Formula & Space group & System & Functional & Remark & Result \\
\hline
YNiAl2 & No. 63 & - & r2SCAN & - & G-modulus 65 GPa; tensile modulus 158 GPa \\
Ba4OF6 & No. 137 & - & HSE06 & - & calculated bandgap 5.03 eV \\
Tl2Ti4O9 & C2/m & - & HSE06 & - & calculated bandgap 3.95 eV \\
Mg4NiRh (0001) & No. 180 & NM calculation & r²SCAN+rVV10 & - & specific surface energy 1.34 J m⁻² \\
LaNi2Si & No. 63 & - & r2SCAN & - & E_f -0.62 eV atom⁻¹ \\
ScTi9N9 & No. 2 & Tl as a dilute alloying solute & r2SCAN & - & solution enthalpy ΔH_sol of thallium 5.65 eV; Tl solution enthalpy at saturation 5.65 eV; ΔV_rel(Tl) 8.6 Å³ \\
TaGe38Sb7I8 & No. 146 & - & HSEsol & - & E_f -0.04 eV atom⁻¹ \\
Zn4SeS3 & P-43m & - & HSE06 & - & calculated smallest direct gap 3.04 eV; calculated electronic band gap Eg with SOC included 2.98 eV \\
Ru2Be2Al & No. 139 & - & r2SCAN & the magnetic order is undecided & magnetic moment 0.00 μB per atom \\
YbB12 & No. 225 & - & r²SCAN+rVV10 & - & magnetic moment 0.00 μB per atom \\
Zr6MnTe2 & No. 189 & - & r2SCAN & - & magnetic moment 0.26 μB per atom \\
HgTaTe2 & No. 166 & - & r²SCAN+rVV10 & - & magnetic moment 0.00 μB per atom \\